Calculated properties

A neutral Si atom on Ga's site in clean (110)-oriented GaAs surface (1.35 nm² simulation cell) was studied in HSE06-D3(BJ)//r2SCAN+rVV10 (remark: r2SCAN+rVV10 missed its lab check; its electronic state is in doubt; may include the trapping of the dopant's carrier), where its segregation energy from the sixth atomic layer to the top atomic layer (negative if favourable) equals -0.88 eV, its segregation energy from the sixth atomic layer to the second atomic layer (negative if favourable) equals -0.51 eV, its segregation energy from the sixth atomic layer to the third atomic layer (negative if favourable) equals -0.27 eV and its segregation energy from the sixth atomic layer to the fourth atomic layer (negative if favourable) equals -0.23 eV.

A neutral S atom on N's site in clean GaN(10-10) (1.32 nm² cell) was studied in HSE06-D3(BJ)//r2SCAN+rVV10 (remark: r2SCAN+rVV10 missed its lab check; the reference has a trapped carrier, so it depends on that one's depth), where its segregation energy from the sixth atomic layer to the top atomic layer (negative if favourable) equals -2.76 eV, its segregation energy from the sixth atomic layer to the second atomic layer (negative if favourable) equals -0.83 eV, its segregation energy from the sixth atomic layer to the third atomic layer (negative if favourable) equals -0.76 eV and its segregation energy from the sixth atomic layer to the fourth atomic layer (negative if favourable) equals -0.25 eV.

A neutral N atom on Si's site in H-covered Si(110) (1.25 nm² cell) was studied in r2SCAN+rVV10 (remark: this method missed its lab check; includes a rearrangement of the surface), where its segregation energy from the sixth atomic layer to the top atomic layer (negative if favourable) equals -1.16 eV, its segregation energy from the sixth atomic layer to the second atomic layer (negative if favourable) equals -0.41 eV, its segregation energy from the sixth atomic layer to the third atomic layer (negative if favourable) equals 0.01 eV and its segregation energy from the sixth atomic layer to the fourth atomic layer (negative if favourable) equals -0.01 eV.

Within ωB97M-V//r2SCAN+rVV10, a neutral P atom on N's site in clean (10-10)-oriented GaN surface (1.32 nm² simulation cell) (remark: r2SCAN+rVV10 missed its lab check) is found to have a segregation energy from the sixth atomic layer to the top atomic layer (negative if favourable) of -2.35 eV, a segregation energy from the sixth atomic layer to the second atomic layer (negative if favourable) of -0.56 eV, a segregation energy from the sixth atomic layer to the third atomic layer (negative if favourable) of -0.29 eV and a segregation energy from the sixth atomic layer to the fourth atomic layer (negative if favourable) of -0.04 eV.

Within r2SCAN+rVV10, a neutral Ge atom on In's site in mixed-dimer (2×4) reconstruction of clean InP(001) (2.77 nm² simulation cell) (remark: this method missed its lab check) is found to have a segregation energy from the sixth atomic layer to the top atomic layer (negative if favourable) of -0.66 eV, a segregation energy from the sixth atomic layer to the second atomic layer (a fourfold site next to one cation) (negative if favourable) of -0.59 eV, a segregation energy from the sixth atomic layer to the second atomic layer (a fourfold site next to two cations) (negative if favourable) of -0.81 eV, a segregation energy from the sixth atomic layer to the second atomic layer (a threefold site next to one cation) (negative if favourable) of -0.63 eV and a segregation energy from the sixth atomic layer to the fourth atomic layer (negative if favourable) of -0.41 eV.

Within rev-vdW-DF2//r2SCAN+rVV10, a neutral Zn atom on Ga's site in clean (10-10)-oriented GaN surface (1.32 nm² simulation cell) (remark: r2SCAN+rVV10 missed its lab check; a carrier lies partly on the slab's underside) is found to have a segregation energy from the sixth atomic layer to the top atomic layer (negative if favourable) of -0.86 eV, a segregation energy from the sixth atomic layer to the second atomic layer (negative if favourable) of 0.06 eV, a segregation energy from the sixth atomic layer to the third atomic layer (negative if favourable) of -0.29 eV and a segregation energy from the sixth atomic layer to the fourth atomic layer (negative if favourable) of -0.03 eV.

A neutral In atom on Si's site in Cl-passivated Si(110) (1.25 nm² simulation cell) was studied in r2SCAN+rVV10 (remark: this method missed its lab check; includes the strain of a crowded layer), where its segregation energy from the sixth atomic layer to the top atomic layer (negative if favourable) equals -0.24 eV, its segregation energy from the sixth atomic layer to the second atomic layer (negative if favourable) equals -0.06 eV, its segregation energy from the sixth atomic layer to the third atomic layer (negative if favourable) equals -0.09 eV, its segregation energy from the sixth atomic layer to the fourth atomic layer (negative if favourable) equals -0.06 eV and its segregation energy from the sixth atomic layer to the top atomic layer, with that site's Cl gone to the gas as ½ Cl2 (negative if favourable) equals 0.98 eV.

Within rev-vdW-DF2//r2SCAN+rVV10, a neutral Zn atom on Ga's site in clean GaAs(110) (1.35 nm² cell) (remark: r2SCAN+rVV10 missed its lab check) is found to have a segregation energy from the sixth atomic layer to the top atomic layer (negative if favourable) of 0.06 eV, a segregation energy from the sixth atomic layer to the second atomic layer (negative if favourable) of 0.03 eV, a segregation energy from the sixth atomic layer to the third atomic layer (negative if favourable) of 0.02 eV and a segregation energy from the sixth atomic layer to the fourth atomic layer (negative if favourable) of 0.00 eV.

A neutral Mg atom on In's site in mixed-dimer (2×4) reconstruction of clean InP(001) (2.77 nm² simulation cell) was studied in HSE06-D3(BJ)//r2SCAN+rVV10 (remark: r2SCAN+rVV10 missed its lab check), where its segregation energy from the sixth atomic layer to the top atomic layer (negative if favourable) equals 0.26 eV, its segregation energy from the sixth atomic layer to the second atomic layer (a fourfold site next to one cation) (negative if favourable) equals -0.09 eV, its segregation energy from the sixth atomic layer to the second atomic layer (a fourfold site next to two cations) (negative if favourable) equals 0.03 eV, its segregation energy from the sixth atomic layer to the second atomic layer (a threefold site next to one cation) (negative if favourable) equals -0.17 eV and its segregation energy from the sixth atomic layer to the fourth atomic layer (negative if favourable) equals -0.26 eV.

Within r2SCAN+rVV10, a neutral C atom on N's site in clean (10-10)-oriented GaN surface (1.32 nm² simulation cell) (remark: this method missed its lab check) is found to have a segregation energy from the sixth atomic layer to the top atomic layer (negative if favourable) of -0.79 eV, a segregation energy from the sixth atomic layer to the second atomic layer (negative if favourable) of -0.56 eV, a segregation energy from the sixth atomic layer to the third atomic layer (negative if favourable) of -0.37 eV and a segregation energy from the sixth atomic layer to the fourth atomic layer (negative if favourable) of -0.11 eV.

Within HSE06-D3(BJ)//r2SCAN+rVV10, a neutral B atom on Ga's site in clean (10-10)-oriented GaN surface (1.32 nm² simulation cell) (remark: r2SCAN+rVV10 missed its lab check) is found to have a segregation energy from the sixth atomic layer to the top atomic layer (negative if favourable) of -1.93 eV, a segregation energy from the sixth atomic layer to the second atomic layer (negative if favourable) of -0.63 eV, a segregation energy from the sixth atomic layer to the third atomic layer (negative if favourable) of -0.10 eV and a segregation energy from the sixth atomic layer to the fourth atomic layer (negative if favourable) of -0.10 eV.

A neutral In atom on Ga's site in clean GaN(10-10) under +3.0% biaxial strain (1.40 nm² simulation cell) was studied in r2SCAN+rVV10 (remark: this method missed its lab check), where its segregation energy from the sixth atomic layer to the top atomic layer (negative if favourable) equals -0.16 eV, its segregation energy from the sixth atomic layer to the second atomic layer (negative if favourable) equals 0.00 eV, its segregation energy from the sixth atomic layer to the third atomic layer (negative if favourable) equals -0.15 eV and its segregation energy from the sixth atomic layer to the fourth atomic layer (negative if favourable) equals -0.01 eV.